Calculated properties

Formula	Space group	System	Method	Result
CuAl2PSe2	F222	-	DFT-HSE06	harmonic average of the effective mass of holes over crystal directions 0.465 mₑ
triclinic NaTCM	P-1, no. 2	boron substitutional on carbon (B_{C}) (site 2 of 4), with 3.12% boron	DD-r²SCANH	computed max. energy gap near EF 3.689 eV; computed energy of the lowest unoccupied state relative to the highest occupied state 3.527 eV; cell spin magnetic moment 1 Bohr magnetons; largest local magnetic moment (spin contribution) 0.445 Bohr magnetons
MgNi6Ga8	R-3	-	DFT-HSE06	near-Fermi-level density of states (DOS, window half-width ≈ 0.4 eV) 0.251 states/eV per atom
trigonal molybdenum monophosphide	P3m1, no. 156	bromine substitutional on phosphorus (Br_{P}), 1/18 substitution	optPBE-vdW	near-Fermi-level density of states (DOS, window half-width ≈ 0.4 eV) 0.422 states/eV per atom
orthorhombic Zr2TaNbGe2	Immm, no. 71	-	DFT-r2SCAN	cell parameter a 3.841 Å; b 3.896 Å; c 14.94 Å; density ρ 8.934 g/cm³; average nearest-neighbor distance ⟨dNN⟩ 2.774 Å; mean separation ⟨d⟩ between niobium and its 8 closest neighbors 2.766 Å
iridium	-	substitutional cobalt (Co_{Ir}), with 6.25% cobalt	optB88-vdW	spin polarization around the Fermi energy -1.51 %
orthorhombic TiCoGe	Pnma, no. 62	-	DFT (LDA)	computed bandgap 0.00 eV
monoclinic ZrCu5Al7	C2, no. 5	neutral zirconium on the aluminum site (Zr_{Al}) (next to 9 Al, 4 Cu and 1 Zr), 26-atom cell, chemical potentials of the pure elements	DFT-PBEsol	E_f 0.66 eV